{"formula": "Mg2CoIr5B2", "sg": "P4/mbm, tetragonal", "case": "neutral V_Co center", "xc": "r²SCAN", "change of the net moment by a vacancy [μB]": 2.83}
{"formula": "WSi2N4", "sg": "P63/mmc, hexagonal", "case": "neutral V_N center", "xc": "r²SCAN", "change of the net moment by a vacancy [μB]": 1}
{"formula": "calcium tetraborate", "sg": "Pmn21, orthorhombic", "case": "neutral V_Ca center", "xc": "r²SCAN", "change of the net moment by a vacancy [μB]": 1.99}
{"formula": "Ba5Ag2As2S", "sg": "C2/m, monoclinic", "case": "neutral V_Ag center", "xc": "r2SCAN+rVV10", "change of the net moment by a vacancy [μB]": 1}